{"compound": "Ba₃Bi₂S₇", "space_group": "No. 139", "method": "DFT-r2SCAN", "ρ_calc [g/cc]": 4.980, "mean nearest-neighbour distance [Å]": 2.768, "cell length a [Å]": 5.200, "unit cell dimension c [Å]": 26.00, "average S-site bond length (first coordination sphere) [Å]": 2.627}
{"compound": "TaCrW₂C₃", "space_group": "No. 160", "system": "at 3 GPa", "method": "MGGAC", "calculated VBM–CBM gap [eV]": 0.0}
{"compound": "Pb₇Se₃Te₄", "space_group": "No. 160", "method": "DFT-HSE06", "calculated min. direct gap [eV]": 0.976}
{"compound": "TiPd₂NiGe₂", "space_group": "No. 115", "method": "rMS-RPBEl", "electronic DOS in a window of about ±0.2 eV centered on the Fermi energy [states/eV per atom]": 1.050}
{"compound": "La₂STeH₂", "space_group": "No. 164", "system": "+3% uniaxial strain along [1-100]", "method": "MVS", "hole effective mass mh* harmonically averaged over directions [m_e]": 0.769}
{"compound": "CaZn₂O₃", "space_group": "No. 156", "method": "LDA (VWN)", "calculated VBM–CBM gap [eV]": 1.2}
{"compound": "CsVAs₂O₇", "space_group": "No. 5", "system": "+3% biaxial strain in the (010) plane", "method": "DFT-r2SCAN", "cell length a [Å]": 7.818, "b-axis lattice constant [Å]": 8.383, "unit cell dimension c [Å]": 6.492, "ρ_calc [g/cc]": 3.479, "mean nearest-neighbour distance [Å]": 1.851, "shortest center-to-vertex distance in the V coordination polyhedron [Å]": 2.000}
{"compound": "La₆C₂InSb", "space_group": "No. 225", "method": "DFT-PBEsol", "Voigt-Reuss-Hill Poisson ratio ν_VRH": 0.239, "longitudinal sound velocity vl (polycrystalline) [km/s]": 4.224, "transverse elastic wave velocity in the polycrystal [km/s]": 2.474, "Debye temperature from elastic constants [K]": 271.6}
{"compound": "Mn3Fe2Pd", "space_group": "P3m1", "method": "DFT-r2SCAN", "remark": "not the ground state", "electronic DOS in a window of about ±0.2 eV centered on the Fermi energy [states/eV per atom]": 0.835, "electron spin polarization in an energy window around EF [%]": -62.74, "arithmetic mean of the Voigt and Reuss shear moduli [GPa]": 39.26, "VRH Young's modulus [GPa]": 104.3, "stiffness matrix element C11 [GPa]": 193.1, "stiffness matrix element C12 [GPa]": 63.53}
{"compound": "Ba₃Ag₂Sb₄", "space_group": "No. 12", "system": "+3% shear strain between [001] and [010]", "method": "PET-MAD-S 1.6 (machine-learned potential)", "E_strain [meV per atom]": 1.372, "tangential stress [GPa]": 0.438}
{"compound": "Li₄In₂Al₂Se₃S₅", "space_group": "No. 1", "system": "-0.5% biaxial strain in the (100) plane", "method": "DFT-HSE06", "calculated min. direct gap [eV]": 3.676}
{"compound": "VHf2SSe5", "space_group": "Cm", "method": "r2SCAN+D3(BJ)", "remark": "doubtful: it includes the strain energy of another functional's geometry", "heat of formation [eV atom⁻¹]": -1.3}
{"compound": "Pt2SnGeSe2", "space_group": "P21", "system": "-1.5% biaxial strain in the (001) plane", "method": "DFT-HSE06", "cell length a [Å]": 6.066, "b-axis lattice constant [Å]": 6.037, "unit cell dimension c [Å]": 6.257, "ρ_calc [g/cc]": 10.72, "mean nearest-neighbour distance [Å]": 2.504, "shortest center-to-vertex distance in the Pt coordination polyhedron [Å]": 2.480}
{"compound": "Au₂ZnGa₃", "space_group": "No. 224", "method": "optB88-vdW", "remark": "doubtful: it includes the strain energy of another functional's geometry", "heat of formation [eV atom⁻¹]": -0.1}
{"compound": "Zn₃Hg₃S₅Se", "space_group": "No. 1", "method": "SevenNet-l3i5 (machine-learned potential)", "mean atomic volume [Å3/atom]": 24}
{"compound": "Ca2Y4Au4ZnAgIn6", "space_group": "Imm2", "method": "DFT-PBEsol", "heat of formation [eV atom⁻¹]": -0.7}